{"compound": "monoclinic Sc3Ga2N5 (scandium gallium nitride)", "space_group": "C2/m, #12", "method": "LDA", "K0 [GPa]": 226}
{"compound": "rhombohedral AlAs2In4P3", "space_group": "R3m, #160", "method": "PET-OMat-S (machine-learned potential)", "K0 [GPa]": 57}
{"compound": "In6As3Sb2P", "space_group": "P31m", "method": "PBEsol", "K0 [GPa]": 52}
{"compound": "triclinic AgAl4Ga2Hf4Zn", "space_group": "P-1, #2", "method": "PET-OMAD-S (machine-learned potential)", "K0 [GPa]": 117}
{"compound": "orthorhombic PdNiGe (palladium nickel germanide)", "space_group": "Pmn2_1, #31", "method": "MACE-MPA-0 (machine-learned potential)", "K0 [GPa]": 119}
{"compound": "rhombohedral Pt-Pd-Bi compound Pt3PdBi8", "space_group": "R-3, #148", "method": "PET-OMat-S (machine-learned potential)", "K0 [GPa]": 68}
{"compound": "cubic Ba4SSe3", "space_group": "Pm-3m, #221", "method": "PBEsol+D3", "K0 [GPa]": 43}
{"compound": "tetragonal AlIn2GaN4 (aluminum indium gallium nitride)", "space_group": "P-42m, #111", "method": "GFN1-xTB (tight binding)", "K0 [GPa]": 86}